Task: estimate the r2SCAN+U result for lanthanum tungsten oxide (LaW₄O₁₂) in Im-3m, No. 229.
Answer: ε2 at 0.5 eV excluding the intraband (Drude) term 16, ε2 at 0.75 eV excluding the intraband (Drude) term 3.4, ε2 at 1 eV excluding the intraband (Drude) term 1.4, ε2 at 1.25 eV excluding the intraband (Drude) term 0.64, ε2 at 1.5 eV excluding the intraband (Drude) term 0.33 and ε2 at 2 eV excluding the intraband (Drude) term 0.13

Task: estimate the r²SCAN result for BaSc₂(P₂O₇)₂ in P-1, No. 2.
Answer: Bader volume averaged over Ba sites 26.3 Å³, Bader volume averaged over Sc sites 8.3 Å³, Bader volume averaged over P sites 2.8 Å³ and Bader volume averaged over O sites 16.3 Å³

Q: What does r²SCAN give for Sc4IrCu3 in R-3m?
A: The interband ε2 averaged over 800–2500 nm is 26.

Task: estimate the r2SCAN+U result for YMn2O5 in Pbam.
Answer: splitting between the top valence band and the next same-spin band 0.00 eV

Task: estimate the r²SCAN result for SrAg₃In₉ intermetallic in C2/m, No. 12.
Answer: EFG tensor eigenvalue Vzz for Sr 0.84 ×10²¹ V/m², η of the EFG at Sr 0.79, Sr quadrupolar coupling constant CQ (absolute value) 6.19 MHz and highest Sr NQR frequency 0.978 MHz

Task: estimate the r²SCAN result for ScPd8Te2 in Immm.
Answer: formation energy from the elements -0.47 eV atom⁻¹

Task: estimate the r²SCAN result for Sc₅NiPt₄ intermetallic in P4/mmm, No. 123.
Answer: ε2 at 3 eV excluding the intraband (Drude) term 4.8 and ε2 at 5 eV excluding the intraband (Drude) term 18

Q: What does r²SCAN give for NiPd₂Pt intermetallic in C2/m, No. 12?
A: The electronic DOS at the Fermi energy is 0.87 per eV per atom.

Q: What does r2SCAN+U give for strontium copper palladium oxide (Sr₂CuPdO₄) in P4/mmm, No. 123?
A: The average Bader charge of Sr is 1.59 e, the average Bader charge of Cu is 1.07 e, the average Bader charge of Pd is 0.74 e and the average Bader charge of O is -1.24 e.

Q: What does r2SCAN+rVV10 give for C11H10MoNO4Pt in P-1?
A: The effective mass of holes in a direction inclined at 18° to [1−1−1] is 16 mₑ, the effective mass of holes in a direction inclined at 22° to [101] is 32 mₑ and the effective mass of holes in a direction inclined at 11° to [11−1] is 47 mₑ.

Task: estimate the r²SCAN result for Li₄Sr₃As₂P₂ in Immm, No. 71.
Answer: effective hole mass parallel to b 0.22 mₑ, hole effective mass along the a axis 0.34 mₑ and mh* along c 1.9 mₑ

Q: What does HSE give for TlBa₂Ca₃Cu₄O₁₁ in Pmm2, No. 25?
A: The calculated band gap is 0.00 eV.

Task: estimate the r²SCAN result for Sc₄Ni₂RhZn intermetallic in R-3m, No. 166.
Answer: EFG tensor eigenvalue Vzz for Zn 0.18 ×10²¹ V/m², η of the EFG at Zn 0.00, Zn quadrupolar coupling constant CQ (absolute value) 0.521 MHz and highest Zn NQR frequency 0.156 MHz

Task: estimate the r²SCAN result for Ca2Cu2In in C2/c.
Answer: EFG tensor eigenvalue Vzz for Ca 1.49 ×10²¹ V/m², η of the EFG at Ca 0.57, Ca quadrupolar coupling constant CQ (absolute value) 1.47 MHz, highest Ca NQR frequency 0.305 MHz, EFG tensor eigenvalue Vzz for Cu 5.53 ×10²¹ V/m² and η of the EFG at Cu 0.09

Q: What does r²SCAN give for Ni8Al2Sn in C2/m?
A: The bare plasma frequency ωpl is 4.04 eV, the rms band velocity at the Fermi level is 3.11 ×10⁵ m/s, the bulk resistivity × electron mean free path is 10.3 ×10⁻¹⁶ Ω m², the minimum plasma frequency is 3.82 eV, the maximum plasma frequency is 4.30 eV and the ρλ product along the best axis is 9.33 ×10⁻¹⁶ Ω m².

Q: What does r2SCAN+rVV10 shifted to the HSE06 gap give for HgAtF in P-1, No. 2?
A: The calculated E_onset − Eg is 0.25 eV, the direct absorption onset at α = 10 μm⁻¹ is 2.54 eV, the 589 nm absorption coefficient due to k-conserving transitions is 6.1 per μm and the limiting efficiency of a 0.5-micrometre-thick solar cell based on the direct absorption spectrum is 26.7 %.

Q: What does r²SCAN give for VMnIr2 in P4/mmm?
A: The formation energy from the elements is -0.50 eV atom⁻¹.

Q: What does r²SCAN give for manganese arsenide (Mn₃As) in Cmcm, No. 63?
A: The manganese 3d occupation number per atom is 5.6, the occupied Mn 3d band center relative to the Fermi level is -3.27 eV, the arsenic 4s occupation number per atom is 1.7, the occupied As 4s band center relative to the Fermi level is -12.19 eV, the arsenic 4p occupation number per atom is 4.3 and the occupied As 4p band center relative to the Fermi level is -4.32 eV.

Q: What does r²SCAN give for hafnium zirconium nitride (Hf₂Zr₂N₃) in C2/m, No. 12?
A: The N(EF) including spin-orbit coupling is 0.35 per eV per atom and the cohesive energy with SOC is 7.05 eV atom⁻¹.

Task: estimate the r2SCAN+rVV10 result for CoAu2(CN)8·8H2O in P-1.
Answer: formation energy from the elements -0.36 eV atom⁻¹

Task: estimate the r²SCAN result for Co₇Ni intermetallic in Fm-3m, No. 225.
Answer: cobalt 3d occupation number per atom 7.7, occupied Co 3d band center relative to the Fermi level -3.01 eV, nickel 3d occupation number per atom 8.8 and occupied Ni 3d band center relative to the Fermi level -2.44 eV

Task: estimate the r²SCAN result for KCa₂(HPO₄)(H₂PO₄)₃·2H₂O in P1, No. 1.
Answer: oxygen 2p occupation number per atom 5.1 and DOS-weighted average of E − E_VBM over occupied O 2p states -2.78 eV

Task: estimate the r²SCAN result for UGeSe in I4/mmm, No. 139.
Answer: electronic DOS at the Fermi energy 0.87 per eV per atom

Q: What does r²SCAN give for elpasolite Cs₂KEuF₆?
A: The K quadrupolar coupling constant CQ (absolute value) is 0.424 MHz, the highest K NQR frequency is 0.212 MHz, the EFG tensor eigenvalue Vzz for F is 0.46 ×10²¹ V/m² and the η of the EFG at F is 0.37.